| Crystal | Case | Method | Remark | Result |
|---|---|---|---|---|
| HCOOH* → CHOH* + O* on Mo(110) already carrying 5.3 × 10¹⁴ Br adatoms/cm² | surface cell area 1.12 nm² | optB88-vdW//rev-vdW-DF2 | not checked against measurements; the layer rearranges into a higher form than its reference, and a lower one may exist; an adsorbed state may be short-lived | energy change of the surface reaction, each species adsorbed on its own -0.83 eV |
| SiMe3Cl adsorbed on Ru(0001), with a full layer of H in fcc hollows | molecular adsorption, coverage 0.99 nm⁻² | rev-vdW-DF2 | not checked against measurements | adsorption energy E_ads (negative = exothermic) -0.37 eV |